Calculated properties

gaseous VH(vinyl)3, name: hydridotrivinylvanadium
functional: r2SCAN-D4//ωB97X-D3(BJ)
remark: not checked against measurements
vertical ionization potential: 6.80 eV
adiabatic IP (cation undergoes rearrangement): 4.26 eV
EA_v: 0.56 eV
adiabatic electron affinity including structural rearrangement of the anion: 1.77 eV
anion vertical detachment energy (after anion rearrangement): 2.27 eV

gaseous FeF2(CO)2, name: dicarbonyldifluoroiron
functional: CCSD(T)//ωB97X-D3(BJ)
remark: not checked against measurements
vertical ionization potential: 9.23 eV
EA_v: 0.42 eV

gaseous SiF3(iPr-amd), name: (N,N'-diisopropylacetamidinato)trifluorosilane
functional: ωB97M-V//ωB97X-D3(BJ)
remark: not checked against measurements
vertical ionization potential: 8.57 eV
adiabatic ionization energy (AIE): 8.23 eV

gaseous Cu(nacnac)(SMe2), name: (dimethyl sulfide)(N,N'-dimethyl-2,4-pentanediiminato)copper
functional: PBE0-D3(BJ)//ωB97X-D3(BJ)
remark: not checked against measurements
vertical ionization potential: 6.12 eV
adiabatic ionization energy (AIE): 6.00 eV